{"formula": "Ni5 Pt1", "sg": "P-62m, #189", "xc": "SevenNet-0 (machine-learned potential)", "remark": "without LO-TO splitting", "highest Γ-point phonon frequency [cm^-1]": 260}
{"formula": "TiRhCoCu", "sg": "F-43m", "xc": "DFT-PBEsol", "remark": "without LO-TO splitting", "highest Γ-point phonon frequency [cm^-1]": 223}
{"formula": "Au1 Ge1 Mg1 Zn2", "sg": "I4mm, #107", "xc": "DFT-PBEsol", "remark": "without LO-TO splitting", "highest Γ-point phonon frequency [cm^-1]": 240}
{"formula": "MoFe2Pt3", "sg": "P4/mmm", "xc": "MACE-MPA-0 (machine-learned potential)", "remark": "without LO-TO splitting", "highest Γ-point phonon frequency [cm^-1]": 233}
{"formula": "Ag2 Ba1 Sn1 Zn1", "sg": "Imm2, #44", "xc": "PET-MAD-S 1.6 (machine-learned potential)", "remark": "without LO-TO splitting", "highest Γ-point phonon frequency [cm^-1]": 148}
{"formula": "Ag2 Ba1 Ge1 Si1", "sg": "I4mm, #107", "xc": "PET-OMat-S (machine-learned potential)", "remark": "without LO-TO splitting", "highest Γ-point phonon frequency [cm^-1]": 282}
{"formula": "Pd5Ni2Sb", "sg": "I4/mmm", "xc": "DFT-PBEsol", "remark": "without LO-TO splitting", "highest Γ-point phonon frequency [cm^-1]": 238}
{"formula": "N5 Nb2 Ti1 Zr2", "sg": "R3m, #160", "xc": "MACE-MPA-0 (machine-learned potential)", "remark": "without LO-TO splitting", "highest Γ-point phonon frequency [cm^-1]": 491}
{"formula": "Al1 Co5 Cu1", "sg": "I4mm, #107", "xc": "EAM (force field)", "remark": "doubtful: it relaxed to a cell whose proportions differ from the given one's by over 8%; without LO-TO splitting", "highest Γ-point phonon frequency [cm^-1]": 304}
{"formula": "Ge4 Hg1 Ir8 Li3", "sg": "I4/mmm, #139", "xc": "PET-OMAD-S (machine-learned potential)", "remark": "without LO-TO splitting", "highest Γ-point phonon frequency [cm^-1]": 456}
{"formula": "Mg2 O4 S1", "sg": "P2/c, #13", "xc": "MACE-MPA-0+D3(BJ) (machine-learned potential)", "remark": "without LO-TO splitting", "highest Γ-point phonon frequency [cm^-1]": 1091}
{"formula": "Fe7Al", "sg": "Fm-3m", "xc": "SevenNet-0 (machine-learned potential)", "remark": "without LO-TO splitting", "highest Γ-point phonon frequency [cm^-1]": 269}
{"formula": "C2H2N2S", "sg": "Pnma, #62", "xc": "HSE06+D3(BJ)", "remark": "without LO-TO splitting", "highest Γ-point phonon frequency [cm^-1]": 3517}
{"formula": "Cr2 Hf1 V5", "sg": "I4/mmm, #139", "xc": "SevenNet-l3i5 (machine-learned potential)", "remark": "without LO-TO splitting", "highest Γ-point phonon frequency [cm^-1]": 255}
{"formula": "C4H11NO2Te", "sg": "Pmn21", "case": "at 3 GPa", "xc": "rVV10", "remark": "without LO-TO splitting", "highest Γ-point phonon frequency [cm^-1]": 3275}
{"formula": "P1 Se1 Ti1", "sg": "Immm, #71", "xc": "PET-OMat-S (machine-learned potential)", "remark": "without LO-TO splitting", "highest Γ-point phonon frequency [cm^-1]": 342}